Calculated properties

With r²SCAN, we obtain for ScZnSn [P63/mmc] a volume-normalised absorption cross-section of a small spherical particle in water over 400–700 nm of 14 μm²/μm³ and a volume-normalised absorption cross-section of a small spherical particle in water over 700–1350 nm of 4.6 μm²/μm³.